First-principles data

DFT-r2SCAN gives a dangling bond of N3≡Ga• type near the GaN(0001)/Al2SiO5 interface (0.9 Å into the GaN from interface 1, the Ga face, (0001), of GaN against Al2SiO5, total charge 0, reaction: Ga• + HF → Ga-F + H) (remark: one path at one site in one model; the start is hardly a minimum; only H's modes are counted, with one too many at the saddle; not checked against measurements) a ΔE_ZPE‡ (forward, H) of -0.059 eV, a change in forward barrier height due to zero-point energy, deuterated of -0.042 eV, a zero-point contribution to the barrier of the back reaction with hydrogen of 0.047 eV, a zero-point energy correction to the reverse barrier for deuterium of 0.034 eV, a zero-point energy of the products minus that of the reactants, with hydrogen of -0.106 eV and a ΔZPE of reaction for D of -0.075 eV.
rev-vdW-DF2//r2SCAN+rVV10 predicts that the reaction Mo(CO)6 → Mo(CO)5* + CO on α-cristobalite SiO2(101) with 4.9 Cl per nm² (1.63 nm² cell) (remark: r2SCAN+rVV10 missed its lab check on barriers) has a surface reaction barrier starting from the adsorbed state of 1.50 eV and an energy of the transition state with respect to the separated reactants of 1.14 eV.
HSE06 on r2SCAN geometries predicts that a Zn atom (bonded to 4 O; 3.58 Å from the defect) at an O vacancy (charge 0; the missing O was bonded to 2 In and 2 Zn; nearest metals In at 2.1 Å, Zn at 2.1 Å, Zn at 2.6 Å, In at 3.2 Å and In at 3.5 Å) in amorphous mixed oxide of indium, gallium and zinc in the atomic proportions 4:2:3 (remark: such values missed their lab check; a learned potential made the glass; it may ionize in a larger cell; includes a lasting rearrangement of the glass) has a zinc-67 quadrupolar coupling C_Q of -15.2 MHz.
transition-state theory with Eckart tunneling on PBE0-D3(BJ)//ωB97X-D3(BJ) gives the gas-phase oxygen transfer MoO3 + CO → MoO2 + CO2 (remark: the same calculation in ωB97M-V missed its lab check on rates; in ωB97M-V at 300 °C it's limited by the products' separation, so only an upper bound; part of the path wasn't followed, so the barrier may be higher; needs a change of spin, so may be far slower; overstated, as the saddle lies below the reactants; the pair may be trapped as a complex) a log10 of the high-pressure-limit rate constant (cm³ molecule⁻¹ s⁻¹) for the singlet pathway at 100 °C of -9.4, a log10 of the high-pressure-limit rate constant (cm³ molecule⁻¹ s⁻¹) for the singlet pathway at 200 °C of -9.4, a log10 of the high-pressure-limit rate constant (cm³ molecule⁻¹ s⁻¹) for the singlet pathway at 300 °C of -9.4 and a log10 of the high-pressure-limit rate constant (cm³ molecule⁻¹ s⁻¹) for the singlet pathway at 400 °C of -9.4.
DFT-r2SCAN gives an O atom (neighbours Ga at 1.81 Å (which has 4 O), In at 2.04 Å (5 O), In at 2.22 Å (6 O); 2.91 Å from the defect) at an O vacancy holding one H (charge -1; as H on metal; the missing O was bonded to 1 In and 2 Ga; nearest metals Ga at 1.8 Å, In at 2.0 Å, Ga at 2.7 Å, Ga at 3.0 Å and Ga at 3.5 Å) in amorphous InGaO_x (In/Ga = 3/1) (remark: not checked against measurements; a learned potential made the glass; it may ionize in a larger cell; metals trap two of the electrons, and in HSE06 such forms are almost never as stable as charge +1; without the cell's charged background, about 0.2 eV higher per unit of positive charge; with the core hole its sign may differ) an O 1s binding energy shift in the initial-state approximation, relative to the O mean in the pristine film of -0.47 eV and an initial-state O 1s core-level binding energy shift relative to the same atom in the defect-free structure of -0.94 eV.
DFT (LDA) gives a 3-layer stack of MoSe2 in AbA CaC AcA stacking (sites lettered from the bottom, anions in capitals) (remark: not checked against measurements) a ⟨φ⟩_2 − ⟨φ⟩_1 (layer averages of the electrostatic potential at the atoms, numbered from the lowest layer) of 78.6 mV and a ⟨φ⟩_3 − ⟨φ⟩_2 (layer averages of the electrostatic potential at the atoms, numbered from the lowest layer) of -12.7 mV.
r2SCAN+rVV10 gives an F atom (bonded to 4 Mg of the surface) of reacted F2 (split into 2 × F (on Mg)) on bare MgO(100) (coverage 0.71 per nm²) (remark: other products may be lower) a smallest r(F–Mg) to a substrate atom of 1.98 Å, a maximum F–Mg bond distance to the substrate of 2.26 Å and a height h above the top non-H atom of the adsorbate-free slab of -0.2 Å.
DFT-r2SCAN gives the fcc Rh(001)/Rh(001) interface with 6.9 × 10¹⁴ C atoms/cm² between the two sides (lower layer first, close-packed rows parallel) (remark: this method missed its lab check; an idealized interface; it has moments that may be an artifact) a work of separation W_sep at the weakest plane of 3.75 J/m^2.
LAK ΔSCF on r2SCAN geometries gives a Ga atom (neighbours O at 1.81, 1.86 and 1.88 Å; H at 1.60 Å; nearest metal Zn at 3.06 Å; 1.6 Å from the defect) at an O vacancy holding one H (charge +1; as H on metal; the missing O was bonded to 2 In, 1 Ga and 1 Zn; nearest metals Ga at 1.8 Å, In at 2.1 Å, Zn at 2.5 Å, In at 2.5 Å and In at 3.6 Å) in amorphous mixed oxide of indium, gallium and zinc in the atomic proportions 2:3:1 (remark: not checked against measurements; a learned potential made the glass; without the cell's charged background, about 0.2 eV higher per unit of positive charge) a Ga 2p XPS binding energy shift vs. the mean over Ga atoms in the defect-free film of 0.07 eV.
PBEsol on r2SCAN geometries predicts that an extra Pb atom in amorphous SiO2 (charge +2, Fermi level at mid-gap, mean over cells' lowest sites) (remark: not checked against measurements; a learned potential made the glass) has an E_sol vs. bulk Pb of 2.26 eV and a dissolution energy with respect to a free Pb atom of -1.09 eV.
r2SCAN on r2SCAN+rVV10 geometries gives Al substituting for Hf paired with an O vacancy at the 180° domain wall on (010) in polar orthorhombic (Pca2₁) HfO2 (no sign change of the tetragonal order parameter at the wall, polar sheets in register, charge +1 defect at (x, y, z) = (0, 0, 0) and (0.25, -0.25, -0.25) of the nonpolar parent cell, 3-fold O site, one such defect every 53 Å² of wall) (remark: not checked against measurements; uncorrected for its images' field, which can attract the wall) a defect-to-DW binding energy (positive means attraction) of 0.260 eV and a magnitude of ΔE between the domains on either side of the wall of 0.141 eV.
DFT-PBEsol gives diffusion of the Al vacancy along the Σ5 (210)[001] symmetric tilt grain boundary in L12 Al3Sc (remark: not checked against measurements) a migration barrier along [001] of 0.52 eV, a migration barrier along [1-20] of 0.40 eV, a lowest-direction migration energy relative to bulk of -0.59 eV and a migration barrier in the easiest direction minus the bulk's, plus the segregation energy of -1.48 eV.
r2SCAN molecular dynamics gives a lattice Al atom given an initial recoil energy in Al2O3 (corundum structure, PKA coordinated by 6 O, 190-atom supercell, T = 0 K, recoil direction about 3° from [0001] and 46° from the direction to a bonded neighbor, impact parameter 0.1 Å with the Al atom 2.6 Å ahead) (remark: this method missed its lab check in oxides; from the kinematics of one head-on collision with a free atom) a lowest H ion impact energy that can deliver the threshold recoil for any residual damage of 187 eV, a lowest He ion impact energy that can deliver the threshold recoil for any residual damage of 57.8 eV, a lowest B ion impact energy that can deliver the threshold recoil for any residual damage of 31.8 eV, a lowest F ion impact energy that can deliver the threshold recoil for any residual damage of 26.8 eV, a lowest Ar ion impact energy that can deliver the threshold recoil for any residual damage of 27.0 eV and a lowest As ion impact energy that can deliver the threshold recoil for any residual damage of 33.4 eV.
vdW-DF2 gives adsorbed HfI4 on a bare β-Mo2N (001) surface (coverage 0.69 × 10¹⁴ cm⁻², molecular state) (remark: the same calculation in r2SCAN+rVV10 missed its lab check; the surface is metastable, as it has a lower form) a ΔE_ads (negative means binding) of -3.09 eV.
r2SCAN+rVV10 predicts that a free-standing (112) film of 12 cation layers cut from tetragonal (P42/nmc) HfO2 (indexed on a 3.6 × 3.6 × 5.2 Å cell, bare, held to its symmetry) (remark: this method missed its lab check; keeps its phase only while its symmetry is held) has a Δd_1,2/d_bulk (cation layers counted from the surface, average of both surfaces) of -24.4 %, a Δd_2,3/d_bulk (cation layers counted from the surface, average of both surfaces) of 15.5 %, a Δd_3,4/d_bulk (cation layers counted from the surface, average of both surfaces) of -6.7 %, a Δd_4,5/d_bulk (cation layers counted from the surface, average of both surfaces) of 2.3 %, a Δd_5,6/d_bulk (cation layers counted from the surface, average of both surfaces) of -0.8 % and a Δd_6,7/d_bulk (cation layers counted from the surface, average of both surfaces) of 0.3 %.
optB88-vdW on rev-vdW-DF2 geometries predicts that an ordered monolayer of the phosphonic acid C18H39O3P (R-PO(OH)2 → RPO3H* + H*, R = octadecyl, H* on a surface anion) on ZrO2(-111) (monoclinic, clean surface) (remark: this kind of calculation missed its lab check; at one density or more, a proton has passed between the heads, so the equation gives their average form; at one density or more, protons moved, so the layer isn't quite the equation's product) has a surface density that minimises the energy per molecule, of the two values 2.25 and 4.51 of 2.25 molecules/nm².
rev-vdW-DF2 gives an ordered monolayer of the phosphonic acid C6H7O3P (R-PO(OH)2 → RPO3H* + ½ H2, R = phenyl) on clean Au(111) (molecular coverage 3.92 nm⁻², 2 per periodic cell) (remark: not checked against measurements; without the herringbone reconstruction) a monolayer formation energy per molecule from the uncoated substrate and the vapor (negative values favorable) of -0.73 eV, an area-normalized reaction energy with respect to the uncoated substrate and the vapor (negative values favorable) of -2.9 eV/nm² and a bare-surface work function Φ_0 of 5.49 eV.
a collision-limit estimate on ωB97M(2)//PBE0-D3(BJ) predicts that the gas-phase reaction Ni(CO)3(py) → Ni(CO)3 + pyridine (py: pyridine) (remark: not checked against measurements) has a log10 of an upper bound on the high-pressure rate constant in s⁻¹ at 200 °C of 4.2, a log10 of an upper bound on the high-pressure rate constant in s⁻¹ at 300 °C of 6.6 and a log10 of an upper bound on the high-pressure rate constant in s⁻¹ at 400 °C of 8.2.
PBE0-D3(BJ) predicts that the gas-phase reaction ZnEt2(SMe2) → ZnEt2 + Me2S (remark: not checked against measurements) has a bond dissociation energy at 298 K (as an enthalpy) of 30.4 kJ/mol and an entropy of reaction at 298 K and 1 bar of 160 J/(mol K).
DFT-r2SCAN predicts that a Ga atom (bonded to 4 O; 3.72 Å from the defect) at an O vacancy holding one H (charge +1; as H on metal; the missing O was bonded to 1 In, 1 Ga and 1 Zn; nearest metals Ga at 1.7 Å, Zn at 1.9 Å, In at 2.9 Å, Zn at 3.5 Å and Ga at 3.5 Å) in amorphous mixed oxide of indium, gallium and zinc in the atomic proportions 1:2:1 (remark: such values missed their lab check; a learned potential made the glass; includes a lasting rearrangement of the glass) has a gallium-71 quadrupolar coupling C_Q of -13.8 MHz and an electric field gradient asymmetry parameter of 0.55.
HSE06-D3(BJ)//r2SCAN+rVV10 predicts that the reaction N-H* + Ru(EtCp)(dmpd) → N-Ru(dmpd)* + EtCpH (Ru(EtCp)(dmpd) = (2,4-dimethylpentadienyl)(ethylcyclopentadienyl)ruthenium) at a full inhibitor layer of butanal (bound by butanal → C4H8O*; 0.9 per nm²) on amorphous Si3N4 with 4.3 NH2 and 4.3 NH per nm² (1.16 nm² cell) (remark: not checked against measurements; crowded by its periodic images; its edge-sharing tetrahedra may be unusually reactive; one patch of a glass that a learned potential made; the slab has a lower form) has a surface reaction barrier starting from the adsorbed state of 2.33 eV.
r2SCAN+rVV10//rev-vdW-DF2 gives an acetylacetonate adlayer on the Co/Si-terminated CoSi(100) slab (1.17 nm² cell, acac: acetylacetonate) (remark: not checked against measurements; the slab's lower magnetic state isn't used) a mean formation energy per adsorbate at 0.9 per nm², referenced to CH4(g), H2O(g) and H2(g) of 4.05 eV, a mean formation energy per adsorbate at 1.7 per nm², referenced to CH4(g), H2O(g) and H2(g) of 4.02 eV, a mean formation energy per adsorbate at 2.6 per nm², referenced to CH4(g), H2O(g) and H2(g) of 4.60 eV, a mean formation energy per adsorbate at 3.4 per nm², referenced to CH4(g), H2O(g) and H2(g) of 4.83 eV, a mean formation energy per adsorbate at 4.3 per nm², referenced to CH4(g), H2O(g) and H2(g) of 5.22 eV and a mean formation energy per adsorbate at 5.1 per nm², referenced to CH4(g), H2O(g) and H2(g) of 5.59 eV.
CCSD(T)//ωB97X-D3(BJ) predicts that the process IF(g) + e⁻ → I⁺(g) + F(g) + 2e⁻ (remark: not checked against measurements) has a reaction threshold energy from thermochemistry at 0 K of 12.96 eV.
r2SCAN+rVV10 gives a neutral Ge atom on Si's site in (2×1) phase of Br-covered Si(001) (surface cell area 2.36 nm²) a d_avg of the Ge–host bonds with Ge in atomic layer 6 of 2.39 Å and a mean length of the Ge atom's bonds to the host (in the ninth atomic layer) of 2.39 Å.
r2SCAN-D4//ωB97X-D3(BJ) gives the gas-phase dissociation FeCp(CO)2 → FeCp(CO) + CO (remark: not checked against measurements) a bond strength (BDE, 0 K) of 1.97 eV.
optB88-vdW//rev-vdW-DF2 predicts that atomic Cl adsorbed on Ni/Si-terminated NiSi(111) precovered with 1.9 (Cp) per nm² (1.54 nm² cell) (remark: the same calculation in rev-vdW-DF2 missed its lab check on clean surfaces; the clean surface's cell may differ in width) has an adsorption energy penalty vs. the clean surface (positive = weaker binding) of -0.14 eV.
RPBE predicts that ordered Ga-for-Al substitution (1 per 4 Al sites) in AlN [No. 186] (hexagonal wurtzite, P3m1-symmetric Al3GaN4 cell with no net charge, containing pure Ga (0001) atomic layers, stretched along [0001], free of lateral and shear stress) has a true tensile stress at 1% strain of 3.21 GPa, a true tensile stress at 2.5% strain of 8.04 GPa, a true tensile stress at 5% strain of 15.9 GPa, a true tensile stress at 7.5% strain of 22.9 GPa, a true tensile stress at 10% strain of 28.6 GPa and a true tensile stress at 12.5% strain of 32.0 GPa.
HISS predicts that interstitial oxygen in amorphous indium gallium oxide (In:Ga = 1:1) (at a site where it rests at charge 0 as a peroxide ion, with O bonded to In at 2.17 Å, In at 2.19 Å, and O bonded to Ga at 1.96 Å, Ga at 2.20 Å, In at 2.29 Å, Fermi level at the conduction band minimum, against ½O2) (remark: a learned potential made the glass; not checked against measurements, and a related check on crystals missed; a single hole may be bound too weakly; one site in one model) has an E_form, charge state -1 of 0.22 eV.
RPBE on r2SCAN+rVV10 geometries predicts that Al single atom + 21.8° 5/7 tilt GB (N-N bonds) in free-standing h-BN monolayer (remark: the same calculation in r2SCAN+rVV10 missed its lab check; the highest hop lies on one face, not in the crossing) has a transition-state energy relative to the isolated atom, for passage through the sheet of 0.30 eV and an energy difference between the penetration transition state and an adatom on the pristine sheet, positive if the transition state is higher of 0.26 eV.
r2SCAN-D4/SMD//B3LYP-D4 with no outer waters and a literature proton hydration energy gives the aqueous equilibrium C6H6O7²⁻ ⇌ C6H5O7³⁻ + H⁺ (ligand, in any protonation state: citrate) (remark: the same calculation in ωB97M-V/SMD missed its lab check; the method's mean absolute error on like measurements is 3.4 log units) an acidity constant pK_a at 25 °C of 14.1.
DFT-r2SCAN predicts that C on Si's site near the interface of SiO2 on 4H-SiC(1-100) (2.8 Å into the 4H-SiC from interface 1, at a site bonded to 4 C, Fermi level at the VBM of 4H-SiC, against graphite and Si) (remark: one site in one model; not checked against measurements) has an E_form(q = 0) of 4.18 eV and an E_form(q = -1) of 7.09 eV.
ωB97M-V//ωB97X-D3(BJ) gives the gas-phase dissociative ionization e⁻ + BH(NMe2)2 → B(NMe2)2 + H⁺ + 2 e⁻ (remark: not checked against measurements) a reaction threshold energy from thermochemistry at 0 K of 18.02 eV.